Computed values

hexagonal scandium chromium niobium nitride ScCr₂Nb₃N₆ [P6₃/mcm, #193]
functional: r²SCAN
density ρ: 6.98 g/cm^3
E_hull (compound itself excluded from the hull): 12 meV/atom
cohesive energy: 6.27 eV/atom
D(EF): 0.03 per eV per atom

tetragonal trisilicon tetranitride (Si₃N₄) [I4̄2m, #121]
functional: r²SCAN
density ρ: 3.30 g/cm^3
E_hull (compound itself excluded from the hull): 183 meV/atom
cohesive energy: 5.84 eV/atom
observed: Si3N4 (α, P31c): cohesive energy = 3993.2 kJ/mol; Si3N4 (β, P63/m): density = 3.19 g/cm³ (x-ray diffraction)

Cu2O(SeO4) [C2/c]
functional: r²SCAN
density ρ: 5.14 g/cm^3
E_hull (compound itself excluded from the hull): 67 meV/atom
cohesive energy: 3.71 eV/atom

triclinic zirconium tungsten molybdenum oxide ZrWMoO₇ [P1̄, #2]
functional: r2SCAN+rVV10
density ρ: 6.71 g/cm^3
E_hull (compound itself excluded from the hull): 61 meV/atom
cohesive energy: 6.69 eV/atom
D(EF): 0.06 per eV per atom

orthorhombic lanthanum manganese fluoride LaMnF₆ [Cmcm, #63]
functional: r2SCAN+U
density ρ: 4.52 g/cm^3
E_hull (compound itself excluded from the hull): 68 meV/atom

Nb2MnB4 [Immm]
functional: r²SCAN
density ρ: 6.68 g/cm^3
E_hull (compound itself excluded from the hull): 157 meV/atom
cohesive energy: 6.40 eV/atom
D(EF): 0.26 per eV per atom

orthorhombic NaTl₂CuSiTe₄ [Ima2, #46]
functional: r2SCAN+rVV10
density ρ: 6.14 g/cm^3
E_hull (compound itself excluded from the hull): 49 meV/atom
cohesive energy: 3.09 eV/atom

orthorhombic yttrium gallium molybdenum oxide YGaMoO₆ [P2₁2₁2₁, #19]
functional: r²SCAN
density ρ: 5.61 g/cm^3
E_hull (compound itself excluded from the hull): 66 meV/atom
cohesive energy: 5.90 eV/atom

BiCuNi2O6 [R3]
functional: r2SCAN+U+rVV10
density ρ: 7.58 g/cm^3
E_hull (compound itself excluded from the hull): 26 meV/atom

tetragonal vanadium oxide V₅O₁₂ [I4̄, #82]
functional: r²SCAN
density ρ: 3.84 g/cm^3
E_hull (compound itself excluded from the hull): 41 meV/atom
cohesive energy: 5.85 eV/atom
D(EF): 0.20 per eV per atom

HP-bismuth sesquioxide
functional: optB86b-vdW
density ρ: 9.88 g/cm^3
E_hull (compound itself excluded from the hull): 30 meV/atom
observed: Bi2O3 (bismite, P21/c): density = 9200 kg/m³ (298 K)

rhombohedral barium manganese fluoride BaMnF₆ [R3̄m, #166]
functional: r2SCAN+U
density ρ: 4.61 g/cm^3
E_hull (compound itself excluded from the hull): -200 meV/atom
observed: density = 4.58 g/cm³ (BaGeF6 type, X-ray density)